crystal  case  functional  remark  result
•Ga≡N3 defect near the interface of SiO$_{2}$ on polar-face GaN  0.7 Å into the GaN from interface 1, the Ga face, (0001), of GaN against SiO2, total charge 0, reaction: among the atoms of Ga-H + H2O, a step that breaks Ga-H and O-H and forms Ga-O, Ga-H and H-H  HISS  one path at one site in one model; a more direct path may be much lower; not checked against measurements  activation energy of the forward reaction 1.11 eV; energy of the transition state relative to the final state 0.02 eV
dangling bond on a Si atom back-bonded to two Si atoms and one O atom near the HfO$_{2}$/SiO$_{2}$/Si(001) interface (model 2)  0.5 Å into the Si from interface 1, the upper (001) face of Si against SiO2, total charge 0, reaction: Si• + H2O → Si-OH + H  HISS  one path at one site in one model; the released atom ends up bonded, not free; not checked against measurements  activation energy of the forward reaction 0.55 eV; energy of the transition state relative to the final state 2.33 eV; E$_{FS}$ − E$_{IS}$ -1.77 eV
near-interface Si dangling bond with three C back-bonds at SiO$_{2}$ on both polar faces of 4H-SiC, in model 3  0.6 Å into the 4H-SiC from interface 1, the Si face, (0001), of 4H-SiC against SiO2, total charge 0, reaction: Si• + NH3 → Si-NH2 + H  DFT-HSE06  one path at one site in one model; the dangling bond's spin starts on another atom; the bonds that change differ from those named; the released atom ends up bonded, not free; not checked against measurements  activation energy of the forward reaction 0.75 eV; energy of the transition state relative to the final state 1.69 eV; E$_{FS}$ − E$_{IS}$ -0.94 eV